Simulation summary

[r2SCAN+rVV10] V₃CAs (space group Cmcm, #63): calculated band gap = 0.00 eV
[DFT (r2SCAN)] VFeB₃ (space group Cmcm, #63): calculated band gap = 0.00 eV
[r2SCANh] MgBe₂N₂ (space group P3̄m1, #164): calculated band gap = 5.51 eV
[DFT-PBE] CaY₃H₆ (space group R3̄m, #166): calculated band gap = 0.00 eV
[hybrid DFT (HSE06)] B1 sodium fluoride: calculated band gap = 8.47 eV [observed: band gap 11.6 eV (NaCl structure)]
[r2SCAN+rVV10] ordered Cs₀.₅Rb₀.₅PbI₃ (space group Fm3̄m, #225): calculated band gap = 1.58 eV
[DFT (r2SCAN)] Sr₃Pb₂O₇ (space group Cmc2₁, #36): calculated band gap = 1.41 eV
[hybrid DFT (HSE06)] La₂O₂Se (lanthanum oxyselenide) (space group P3̄m1, #164): calculated band gap = 3.39 eV